{"formula": "La4Ni2Ag5", "sg": "P2/m", "xc": "r2SCAN", "electronic density of states at the Fermi level N(E_F) [per eV per atom]": 0.73}
{"formula": "NbNiPt5", "sg": "P4/mmm", "xc": "r2SCAN", "magnitude of e²qQ/h at the Ni site [MHz]": 13.3, "highest zero-field quadrupole resonance frequency of the Ni nuclei [MHz]": 6.64}
{"formula": "Sr2Mg", "sg": "I4/mmm", "xc": "r2SCAN", "formation energy [eV/atom]": 0.0}
{"formula": "Co2Fe3Cr(PO4)6", "sg": "R3", "xc": "r2SCAN+U", "3p-projected electron count per P site in the occupied bands": 1.0, "occupied P 3p band center relative to the valence band maximum [eV]": -5.31, "2p-projected electron count per O site in the occupied bands": 5.1, "occupied O 2p band center relative to the valence band maximum [eV]": -3.14}
{"formula": "BaAu2GaAl", "sg": "P4/nmm", "xc": "r2SCAN", "magnitude of e²qQ/h at the Ga site [MHz]": 9.11, "highest zero-field quadrupole resonance frequency of the Ga nuclei [MHz]": 4.56, "V_zz(Al) [×10²¹ V/m²]": -0.58, "asymmetry parameter η of the Al EFG tensor": 0.00, "magnitude of e²qQ/h at the Al site [MHz]": 2.05, "highest zero-field quadrupole resonance frequency of the Al nuclei [MHz]": 0.615}
{"formula": "Zr2Rh5GaB2", "sg": "P4/mbm", "xc": "r2SCAN", "maximum ρλ over the transport axes [×10⁻¹⁶ Ω m²]": 54.9}
{"formula": "Y2Co3Al9", "sg": "C2/c", "xc": "r2SCAN", "electronic density of states at the Fermi level N(E_F) [per eV per atom]": 0.41}
{"formula": "BaRuSi", "sg": "Cmcm", "xc": "r2SCAN+rVV10", "plasma frequency [eV]": 2.16, "rms band velocity at the Fermi level [×10⁵ m/s]": 3.00, "λ × ρ_0 [×10⁻¹⁶ Ω m²]": 33.2, "minimum plasma energy ħω_p [eV]": 1.94, "maximum Drude plasma frequency [eV]": 2.26, "resistivity–mean free path product along the best axis [×10⁻¹⁶ Ω m²]": 30.5}